First-principles data

rutile GeO2 (P42/mnm) with Ti on 6.25% of the Ge sites (2.2×10²¹ cm⁻³), periodic array of neutral dopants, at the undoped r2SCAN lattice, no spin-orbit coupling; HSE06 on r²SCAN geometries (remark: not checked against measurements); mean energy of the lowest Ti d level in the conduction band above the valence band edge: 4.12 eV; bottom edge of the lowest conduction-band Ti d level, measured from the VBM: 4.11 eV; top of the lowest Ti d level in the conduction band above the valence band edge: 4.14 eV; lowest CB Ti d level occupation: 0.0 %; Ti site-projected fraction of the lowest Ti d-like CB state: 84 %